{"formula": "GaSb", "sg": "F-43m", "case": "slip by 1/2[1-10] on (111), in the shuffle set, under 3% tensile strain along the plane's normal, counting the work against that constant stress", "xc": "PBEsol on r²SCAN geometries", "remark": "not checked against measurements", "unstable stacking-fault energy, relaxed only along the normal [mJ/m²]": 847}
{"formula": "germanium", "sg": "Fd3̄m, cubic", "case": "slip by 1/2[1-10] on (111), on the shuffle plane, 3% out-of-plane compression, constant-stress work term included", "xc": "PBEsol on r²SCAN geometries", "remark": "not checked against measurements", "γ_usf, relaxed parallel as well as perpendicular to the slip plane [mJ/m²]": 1109}
{"formula": "CuBe", "sg": "Pm-3m", "case": "slip by [001] on (100)", "xc": "PBEsol on r²SCAN geometries", "remark": "not checked against measurements", "unstable stacking-fault energy, relaxed only along the normal [mJ/m²]": 1746}
{"formula": "ZnO", "sg": "P63mc", "case": "slip by 1/3[1-100] on (0001), in the glide set, under 3% compressive strain along the plane's normal, counting the work against that constant stress", "xc": "LDA on r²SCAN geometries", "remark": "not checked against measurements", "unstable stacking-fault energy, relaxed only along the normal [mJ/m²]": 1239, "GSFE at full slip (normal relaxation only) [mJ/m²]": 64.6}
{"formula": "AlN", "sg": "P63mc", "case": "slip by 1/3[2-1-10] on (0001), in the shuffle set", "xc": "PBEsol on r²SCAN geometries", "remark": "not checked against measurements", "unstable stacking-fault energy, relaxed only along the normal [mJ/m²]": 2575}
{"formula": "aluminium antimonide", "sg": "F4̄3m, cubic", "case": "slip by 1/2[1-10] on (111), shuffle-set slip, ε_zz = +3% (z along the slip-plane normal), with the work term for the corresponding constant stress", "xc": "PBEsol on r²SCAN geometries", "remark": "not checked against measurements", "γ_usf, relaxed parallel as well as perpendicular to the slip plane [mJ/m²]": 781}
{"formula": "elemental silicon", "sg": "Fd3̄m, cubic", "case": "slip by 1/2[1-10] on (110)", "xc": "r2SCAN", "remark": "not checked against measurements", "unstable stacking-fault energy, relaxed only along the normal [mJ/m²]": 2122, "position of the unstable stacking fault as a fraction of the slip vector (normal relaxation only)": 0.5, "ideal shear strength (atoms relaxed only normal to the slip plane) [GPa]": 19.45}
{"formula": "cadmium(II) telluride", "sg": "F4̄3m, cubic", "case": "slip by 1/6[11-2] on (111), glide set, p = 10×10²⁰ cm⁻³", "xc": "LDA on r²SCAN geometries", "remark": "not checked against measurements", "unstable stacking-fault energy, relaxed only along the normal [mJ/m²]": 526, "GSFE at full slip (normal relaxation only) [mJ/m²]": 15.4}